First-principles data

A surface O atom (bonded to H and Si, and to Zr of the adsorbate; 0.2 Å above the adsorbate-free surface's top heavy atom) beside intact adsorbed ZrBr4 on silanol-terminated SiO2 (α-cristobalite, (101) face) with 4.9 single ≡Si–OH sites per nm² (surface coverage 0.61 nm⁻²) was studied in r²SCAN+rVV10, where its O–H bond length equals 0.97 Å, its O–Si bond length equals 1.66 Å and its d(O–Zr_ads) equals 2.33 Å.